1. Nb2Au3 (Immm): HSE06 calculated band gap 0.00 eV
2. CuSiAsSe (R3m), on the lattice of CuSiAsS: PBEsol lowest optical phonon at the zone centre (negative if imaginary) 45.05 cm⁻¹
3. Ba₃CoO₆ (No. 12): optB86b-vdW magnetic moment 0.30 μB per atom
4. tetragonal SrRuO₃ (No. 140), +1% isotropic strain within the (110) plane: PET-OMat-S (machine-learned potential) (remark: without LO-TO splitting) highest zone-center phonon 612 cm⁻¹
5. ThCr2Si2-type SrCo₂Si₂ (No. 139), -0.5% isotropic strain within the (001) plane: PBEsol lowest optical phonon at the zone centre (negative if imaginary) 163.4 cm⁻¹
6. ordered Ba₀.₂₅Ca₀.₇₅Ge₂ (No. 155), uniaxial [0001] strain of -4.5%: LDA energy relative to the unstrained cell 13.68 meV/atom, uniaxial stress, positive in tension -4.164 GPa
7. SrPtCuZn (No. 160), uniaxial [11̄00] strain of +0.8%: r2SCAN lowest optical phonon at the zone centre (negative if imaginary) 67.49 cm⁻¹
8. LuInB₂O₆ (No. 148): r2SCAN volume 10.9 Å³ per atom